Ta(NMe2)5 adsorbed on bare Ti(0001) (coverage 0.84 per nm², intact) was studied in r2SCAN+rVV10 (remark: partly dissociated, with a bond stretched by over 18%; may include a change of the slab's magnetic state; the slab's magnetism is unchecked; the slab's magnetism is probably much exaggerated; at best metastable, as a reacted form is lower in r2SCAN+rVV10), where its adsorbate-induced work function change equals -1.19 eV and its adsorbate magnetic moment, Hirshfeld spin analysis, magnitude equals 0.93 μB.